DFT results

Crystal, Case, Method, Remark, Bulk modulus K (VRH) [GPa], Shear modulus (Voigt–Reuss–Hill average) [GPa]
"tetragonal P42/nmc phase of HfO₂ with La on 6.25% of the cation sublattice, 1.56% of O sites vacant for charge compensation and a further 1.56% vacant without compensation", "zero external stress, random alloy modelled by one Hf₃₀La₂O₆₂ SQS", r2SCAN+rVV10, "not checked against measurements; the tetragonal cell is distorted, and is tetragonal only on average", 208, 75
orthorhombic Pca2_1 Hf₀.₅Zr₀.₅O₂ with La and Al on 6.25% and 6.25% of the cation sites and compensating V_O on 3.12% of the O sites, "zero external stress, random alloy modelled by one Hf₁₄Zr₁₄La₂Al₂O₆₂ SQS", r2SCAN meta-GGA, not checked against measurements; the polar phase is strongly distorted, 181, 72
HfO₂ (polar orthorhombic Pca2₁) doped with Co on 3.12% of the cation sublattice and charge-balanced by vacancies on 1.56% of O sites, "zero external stress, random alloy modelled by one Hf₃₁CoO₆₃ SQS", r2SCAN+rVV10, not checked against measurements, 221, 113
"HfO₂:(La,F) in the polar Pca2₁ phase, 6.25% cation-site La and 3.12% anion-site F", "zero external stress, random alloy modelled by one Hf₃₀La₂O₆₂F₂ SQS", HSE06 hybrid DFT, not checked against measurements, 202, 105